Simulation summary

Task: estimate the ωB97M-V/SMD//B3LYP-D4 result for hydrolytic Si–O bond cleavage in the titanium silicate cluster SiF₃-OTi(OH)₃ with aqueous H₃O⁺ as the acid (3 additional explicit H₂O, etchant at 1 mol L⁻¹, associative reaction path) (remark: this method missed its lab check; the change with temperature is unreliable; the metal has fewer neighbors than in many solids, so may react far more easily than its film; the metal may hold too few waters; forms with a further bridge, which can be much lower, were left out).
Answer: free energy of activation ΔG_act (80 °C, max. rise from reactants or any prior minimum) 41.7 kJ mol⁻¹, log10 of the per-bond transition state theory rate in s⁻¹ at 80 °C in 1 M etchant 6.7, free energy of activation ΔG_act (160 °C, max. rise from reactants or any prior minimum) 57.9 kJ mol⁻¹ and log10 of the per-bond transition state theory rate in s⁻¹ at 160 °C in 1 M etchant 6.0

Task: estimate the ωB97M-V/SMD//B3LYP-D4 result for NH₃-mediated Ge–Si bond hydrolysis in GeH₃–SiH₃ (SiGe cluster model) in water (with 3 extra water molecules treated explicitly, 1 mol L⁻¹ etchant, direct pathway involving no adduct) (remark: this method missed its lab check; the change with temperature is unreliable; rough, as its top isn't a saddle; ωB97M-V's barriers for Ge and SiGe are far above those from measured etch rates).
Answer: free energy of activation ΔG_act (80 °C, max. rise from reactants or any prior minimum) 159.4 kJ mol⁻¹ and log10 of the per-bond transition state theory rate in s⁻¹ at 80 °C in 1 M etchant -10.7